Computed values

gas-phase protolysis Cu(dmap)2 + CH3CH(CH3)OH → Cu(CH3CH(CH3)O)(dmap) + Hdmap, Hdmap: 1-dimethylamino-2-propanol, dmap: 1-dimethylamino-2-propoxide by ωB97X-D3(BJ) -> Cu-O distance (new bond, first product) 1.80 Å, Mayer bond order of the first product's new copper–oxygen bond 0.90, q_Hirshfeld(Cu) in product 1 0.60 e, length of the newly formed H–O bond in the second product 0.97 Å, Mayer bond order of the new H-O bond in the second product 0.96